{"compound": "Rb2K4O3", "space_group": "#12", "method": "r2SCAN", "heat of formation [eV per atom]": -1.12}
{"compound": "LiBeAsO3", "space_group": "#2", "method": "HSE06", "heat of formation [eV per atom]": -2.05}
{"compound": "TlAuTe2", "space_group": "#127", "method": "r2SCAN", "heat of formation [eV per atom]": -0.21}
{"compound": "Sc5FeSb3", "space_group": "#193", "method": "r2SCAN", "heat of formation [eV per atom]": -0.74}
{"compound": "MoBr2F", "space_group": "C2/m", "method": "r2SCAN+rVV10", "heat of formation [eV per atom]": -1.38}
{"compound": "FeRhSb", "space_group": "#216", "method": "PBE", "heat of formation [eV per atom]": -0.10}
{"compound": "AgCrPS5", "space_group": "#12", "method": "r2SCAN+rVV10", "heat of formation [eV per atom]": -0.40}
{"compound": "(NS2Cl2)2(S2O3)", "space_group": "P1", "method": "r2SCAN+D3", "heat of formation [eV per atom]": -0.20}
{"compound": "CuTiS2", "space_group": "#62", "system": "nonmagnetic calculation", "method": "r2SCAN", "heat of formation [eV per atom]": -1.03}
{"compound": "NaHfVSe4", "space_group": "#8", "method": "r2SCAN+rVV10", "heat of formation [eV per atom]": -1.31}
{"compound": "BaAs2O6", "space_group": "P-31m", "method": "r2SCAN", "heat of formation [eV per atom]": -1.91}
{"compound": "CaLaV2O6", "space_group": "#2", "method": "r2SCAN+U", "heat of formation [eV per atom]": -3.11}
{"compound": "Cr3GeO6", "space_group": "P312", "method": "r2SCAN+U", "heat of formation [eV per atom]": -2.16}
{"compound": "iron(II) fluoride (FeF2)", "space_group": "#61", "method": "r2SCAN+U", "heat of formation [eV per atom]": -2.51, "lab value": "FeF2 (P42/mnm): formation enthalpy = -702.9 kJ/mol, or -2.4284 eV/atom (298 K)"}
{"compound": "Co4Si", "space_group": "#166", "method": "r2SCAN", "heat of formation [eV per atom]": -0.17}
{"compound": "Mn3FeGaS6", "space_group": "#5", "method": "r2SCAN", "heat of formation [eV per atom]": -0.90}
{"compound": "NiMnO3", "space_group": "#161", "method": "r2SCAN+U", "heat of formation [eV per atom]": -1.58}
{"compound": "Th2Ru6BC", "space_group": "#225", "system": "nonmagnetic calculation", "method": "r2SCAN", "heat of formation [eV per atom]": -0.42}
{"compound": "1144-type KCaFe4As4", "method": "PBE", "heat of formation [eV per atom]": -0.42}
{"compound": "barium titanium selenide (BaTiSe3)", "space_group": "#186", "method": "HSEsol", "heat of formation [eV per atom]": -1.72}
{"compound": "K6AsI3", "space_group": "#14", "method": "PBE", "heat of formation [eV per atom]": -0.99}
{"compound": "HfTaSi", "space_group": "P4/nmm", "method": "r2SCAN", "heat of formation [eV per atom]": -0.70}
{"compound": "CeCrOsO6", "space_group": "#14", "method": "r2SCAN+U", "heat of formation [eV per atom]": -2.36}
{"compound": "BeThN2", "space_group": "#122", "system": "nonmagnetic calculation", "method": "PBE", "heat of formation [eV per atom]": -0.94}